DFT results

r2SCAN predicts that Os solute in NZr [#225] (rich limits set by the pure elements or spontaneous vacancies, ignoring other compounds) (remark: not checked against measurements) has a Q<sub>int</sub> (equilibrium, Zr-rich, from the most stable site) of 5.71 eV and a Q<sub>int</sub> (equilibrium, N-rich, from the most stable site) of 6.81 eV.

PBEsol on r2SCAN geometries predicts that dissolved Rh in WC [P-6m2] (rich limits set by the pure elements or spontaneous vacancies, ignoring other compounds) (remark: not checked against measurements) has a Q<sub>int</sub> (equilibrium, W-rich, from the most stable site) of 9.45 eV and a Q<sub>int</sub> (equilibrium, C-rich, from the most stable site) of 9.94 eV.

r2SCAN gives dissolved Ni in Nb4N3 [I4/mmm] (rich limits set by the pure elements or spontaneous vacancies, ignoring other compounds) (remark: not checked against measurements; this route is in doubt) a Q<sub>int</sub> (equilibrium, Nb-rich, from the most stable site) of 3.54 eV and a Q<sub>int</sub> (equilibrium, N-rich, from the most stable site) of 4.97 eV.

optB86b-vdW on r2SCAN geometries gives Os solute in MoP [#187] (rich limits set by the pure elements or spontaneous vacancies, ignoring other compounds) (remark: not checked against measurements) a Q<sub>int</sub> (equilibrium, Mo-rich, from the most stable site) of 6.37 eV and a Q<sub>int</sub> (equilibrium, P-rich, from the most stable site) of 7.74 eV.

RPBE on r2SCAN geometries predicts that Re solute in NbSi<sub>2</sub> [#180] (rich limits set by the pure elements or spontaneous vacancies, ignoring other compounds) (remark: not checked against measurements) has a Q<sub>int</sub> (equilibrium, Nb-rich, from the most stable site) of 4.23 eV and a Q<sub>int</sub> (equilibrium, Si-rich, from the most stable site) of 5.81 eV.

r2SCAN predicts that In solute in Si<sub>2</sub>Ta [#180] (rich limits set by the pure elements or spontaneous vacancies, ignoring other compounds) (remark: not checked against measurements) has a Q<sub>int</sub> (equilibrium, Ta-rich, from the most stable site) of 6.67 eV and a Q<sub>int</sub> (equilibrium, Si-rich, from the most stable site) of 5.98 eV.

r2SCAN predicts that dissolved W in ZrSi2 [Cmcm] (rich limits set by the pure elements or spontaneous vacancies, ignoring other compounds) (remark: not checked against measurements) has a Q<sub>int</sub> (equilibrium, Zr-rich, from the most stable site) of 3.70 eV and a Q<sub>int</sub> (equilibrium, Si-rich, from the most stable site) of 4.30 eV.

optB86b-vdW on r2SCAN geometries predicts that Ta solute in RuSi [#221] (rich limits set by the pure elements or spontaneous vacancies, ignoring other compounds) (remark: not checked against measurements; this route is in doubt) has a Q<sub>int</sub> (equilibrium, Ru-rich, from the most stable site) of 8.72 eV and a Q<sub>int</sub> (equilibrium, Si-rich, from the most stable site) of 8.46 eV.

r2SCAN predicts that dissolved Ru in Ti [P63/mmc] (remark: this method missed its lab check) has an equilibrium E<sub>a</sub> for interstitial diffusion, from the ground-state site of 1.57 eV.

optB86b-vdW on r2SCAN geometries gives Pd solute in CHf [#225] (rich limits set by the pure elements or spontaneous vacancies, ignoring other compounds) (remark: not checked against measurements) a Q<sub>int</sub> (equilibrium, Hf-rich, from the most stable site) of 6.48 eV and a Q<sub>int</sub> (equilibrium, C-rich, from the most stable site) of 5.78 eV.

RPBE on r2SCAN geometries predicts that Na solute in NV [#187] (rich limits set by the pure elements or spontaneous vacancies, ignoring other compounds) (remark: not checked against measurements; a structure wasn't relaxed in its final electronic state; this route is in doubt) has a Q<sub>int</sub> (equilibrium, V-rich, from the most stable site) of 6.87 eV and a Q<sub>int</sub> (equilibrium, N-rich, from the most stable site) of 8.82 eV.

RPBE on r2SCAN geometries gives Sb solute in Ni<sub>2</sub>Si [#62] (rich limits set by the pure elements or spontaneous vacancies, ignoring other compounds) (remark: not checked against measurements; this route is in doubt) a Q<sub>int</sub> (equilibrium, Ni-rich, from the most stable site) of 6.38 eV and a Q<sub>int</sub> (equilibrium, Si-rich, from the most stable site) of 4.84 eV.

RPBE on r2SCAN geometries gives In solute in CMo [#187] (rich limits set by the pure elements or spontaneous vacancies, ignoring other compounds) (remark: not checked against measurements) a Q<sub>int</sub> (equilibrium, Mo-rich, from the most stable site) of 8.85 eV and a Q<sub>int</sub> (equilibrium, C-rich, from the most stable site) of 9.22 eV.

PBEsol on r2SCAN geometries gives Cr solute in NiSi [#62] (rich limits set by the pure elements or spontaneous vacancies, ignoring other compounds) (remark: not checked against measurements) a Q<sub>int</sub> (equilibrium, Ni-rich, from the most stable site) of 3.59 eV and a Q<sub>int</sub> (equilibrium, Si-rich, from the most stable site) of 4.65 eV.